ordered Ga0.5Al0.5As0.75Sb0.25 in Cmm2 was studied in hybrid DFT (HSE06), where its calculated energy band gap equals 1.18 eV. The (100) surface of ordered Hg0.5Zn0.5Se in Pna21 (7.2 Å thick) was studied in HLE16, where its electron affinity χ equals 5.24 eV. As2 Ga6 In6 N9 P1 in Pm (two solute atoms near each other) was studied in hybrid DFT (HSE06) (remark: doubtful: it includes the strain energy of another functional's geometry), where its E(pair) − E(isolated defects) equals -0.150 eV. Within DFT-PBEsol, Ti_Co in CsCl-type CoSi in Pm-3m (12.5% Ti-doped) is found to have a density of states within about 0.4 eV of the Fermi energy of 0.773 states/eV per atom, a spin polarization ratio near the Fermi energy of -10.55 %, a net spin magnetisation per cell of 1.681 μ_B and a largest single-site spin moment (m_max) of 0.248 μ_B. Within WC, the (100) surface of Cu3 Pt1 in I4/mmm (7.4 Å thick) (remark: doubtful: it includes the strain energy of another functional's geometry) is found to have an E_surf of 2.20 J m-2. Ru_Hf× in C1 Hf2 Ru6 in Fm-3m (supercell of 36 atoms) was studied in TM, where its density of states within about 0.4 eV of the Fermi energy equals 0.851 states/eV per atom. Al1 Ba1 Ga1 Se4 in Ama2 was studied in DFT (r2SCAN), where its θ_D from the mean sound velocity equals 212.2 K. The (10-10) surface of Hf5 Mo1 N6 in P-62m (9.2 Å thick) was studied in DFT (r2SCAN), where its work function equals 3.90 eV. Within rVV10, Ge_N (site 1 of 2) in Ag1 C4 N3 in Ima2 (1 out of 12) is found to have a net spin magnetisation per cell of 1 μ_B and a largest single-site spin moment (m_max) of 0.066 μ_B. A (110) film of YPdNiIn (about 9 Å thick) was studied in DFT (r2SCAN), where its density of states within about 0.2 eV of the Fermi energy equals 0.576 states/eV per atom. V_Ru× in Al1 La2 Ru2 in Immm (supercell of 35 atoms) was studied in DFT-PBEsol, where its density of states within about 0.4 eV of the Fermi energy equals 0.741 states/eV per atom. The (100) surface of tetragonal rutile VO2 (9.1 Å thick) was studied in DFT (LDA), where its density of states within about 0.2 eV of the Fermi energy equals 0.514 states/eV per atom, its spin polarization ratio near the Fermi energy equals 73.39 % and its largest single-site spin moment (m_max) equals 1.500 μ_B. Pd2 Sc1 Y1 in Fm-3m was studied in DFT (r2SCAN), where its density of states within about 0.2 eV of the Fermi energy equals 0.602 states/eV per atom and its avg. Fermi velocity v_F equals 6.642 10⁵ m/s. Within HSE06+D3, a two-dimensional crystal of Au1 In1 Te2 in Pccm (4-layer stack) is found to have an electron affinity χ of 4.24 eV. The (100) surface of SrSnS2 in P21/m (4.2 Å film) was studied in HISS, where its calculated energy band gap equals 2.94 eV. Within optPBE-vdW, the (11-20) surface of GaPbIO6 in P312 (5.2 Å film) is found to have an electron affinity χ of 4.41 eV. Within r²SCAN+D3(BJ), Zr_Ti in Nb1 O8 Ti2 V1 in Immm (1 out of 8) (remark: doubtful: it includes the strain energy of another functional's geometry) is found to have a substitution energy of -0.85 eV. Within r²SCAN+SOC, Cu substituting for Pd in CaPdAl6 in P4/mmm (1 in 4) (remark: doubtful: it includes the strain energy of another functional's geometry) is found to have a substitution energy of 1.52 eV. Within r²SCAN+rVV10, Mn_Ru in Ca3 Na1 O6 Ru1 in R-3c (1 out of 4) (remark: not the ground state) is found to have a substitution energy of -1.72 eV. The (11-20) surface of BaSrMgPd in R3m (11.4 Å film) was studied in AM05, where its work function equals 1.71 eV. Within DFT-PBEsol, In5 Sn6 in C2/m is found to have a calculated energy band gap of 0.00 eV. The (100) surface of Au1 Br7 Cs2 in I4/mmm (15.9 Å thick) was studied in hybrid DFT (HSE06), where its VBM depth below vacuum equals 7.00 eV. Within SCAN, C1 Fe2 Si2 Y2 in C2/m (remark: doubtful: it includes the strain energy of another functional's geometry) is found to have a ΔE_f of -0.65 eV atom⁻¹. Within DFT (r2SCAN), P_S in Cs1 Fe1 Li1 S2 in Cmme (1 out of 12) is found to have a substitution energy of 2.32 eV. Mn_Te in beta-TeO3 (12.5% Mn-doped) was studied in DFT (r2SCAN), where its net spin magnetisation per cell equals 1 μ_B and its largest single-site spin moment (m_max) equals 2.088 μ_B. La2 Mg2 N2 O1 S1 in Pm was studied in vdW-DF2 (remark: doubtful: it includes the strain energy of another functional's geometry), where its mixing enthalpy with respect to Pmc21 MgLaNO and Pmc21 MgLaNS equals 61.77 meV/atom. Ti substituting for Nb (site 3 of 3) in Ta7Nb5 in Cmmm (1 in 10) was studied in PET-MAD-S 1.6 (machine-learned potential), where its substitution energy equals 0.09 eV. Co4 Pt1 Ti1 in F-43m was studied in DFT (LDA), where its density of states within about 0.4 eV of the Fermi energy equals 1.425 states/eV per atom, its spin polarization ratio near the Fermi energy equals -57.12 % and its largest single-site spin moment (m_max) equals 1.376 μ_B. Within MACE-MPA-0 (machine-learned potential), the (001) surface of Ge1 Pt8 in I4/mmm (7.9 Å thick) is found to have an E_surf of 1.81 J m-2. Within DFT (r2SCAN), TlSe-type In0.5Ga0.5Te is found to have a calculated HOMO-LUMO energy gap ΔE_HL of 0.062 eV. Within MS1, a neutral Ta vacancy (site 1 of 3) in Zr3Ta3Al2C4 in P3m1 (36-atom cell, from the pure elements) (remark: doubtful: it includes the strain energy of another functional's geometry) is found to have a defect formation enthalpy ΔH_f of 3.91 eV. Within PBEsol+DMFT, the (001) surface of Ba2 Cu1 O8 P2 in C2/m (19.8 Å thick) (remark: not the ground state) is found to have a largest lasting magnetic moment of any d shell in the paramagnetic regime of 0.859 μ_B and a max. d-shell μ_inst of 0.938 μ_B.